compound	space group	system	theory	shortest distance between the two Te atoms [Å]
Hg$_6$Zn$_3$TeS$_5$Se$_3$	P1, triclinic	close pair	HSE06	3.995